r2SCAN+rVV10 gives GaGe2As (R3m) (temperature: 300) a κL along the highest-κ direction at 300 K (r2SCAN, BTE) of 41.18 W m-1 K-1, an average lattice thermal conductivity κL at 300 K without isotope scattering (Boltzmann transport equation, r2SCAN) of 42.11 W m-1 K-1, a 4ph scattering rate Γ_4ph normalised by the total rate for heat-carrying modes at 300 K (BTE with r2SCAN force constants) of 10.1 %, a thermal-conductivity-weighted median phonon mean free path at 300 K from r2SCAN BTE calculations of 199.4 nm, a lattice thermal conductivity κa at 300 K from r2SCAN BTE calculations of 41.18 W m-1 K-1 and a b-axis lattice thermal conductivity at 300 K from the Boltzmann transport equation with r2SCAN of 41.18 W m-1 K-1.
r2SCAN+U predicts that CuTcO4 (P3121, no. 152) has a net magnetic moment μ of 0.00 μ_B/atom.
r²SCAN predicts that PaFeSb (F-43m, no. 216) has an average volume per atom of 21.3 Å³ per atom.
PBEsol predicts that CoNi2Si6 (C2/c) has a G of 83 GPa and a Young's modulus of 215 GPa.
r²SCAN predicts that UNi3 (P63/mmc, no. 194) has a site magnetic moment (max.) of 1.56 μ_B, a net magnetization of 0.40 T, an abs((N_↑ − N_↓)/(N_↑ + N_↓)) at EF of 72 % and an energy of the lowest non-ferromagnetic order relative to the ferromagnetic state of 17 meV per magnetic atom.
r2SCAN+rVV10 predicts that the (142) surface of Al3Ge10P3 (Pmm2) (remark: may be polar) has a surface formation energy of 1.26 J/m².
r²SCAN gives a (101) slab of LiGa2Ge2 (I-42d, no. 122) an E_vac − EF of 3.88 eV.
r²SCAN predicts that Dy2Pt2Pb (P4/mbm, no. 127) has a compression modulus of 106 GPa.